DFT results

## LaHg3Al (space group I4mm), on the lattice of LaZn3Al
DFT (r2SCAN) results
D(E) averaged from about 0.2 eV below to about 0.2 eV above E_F: 0.349 states/eV per atom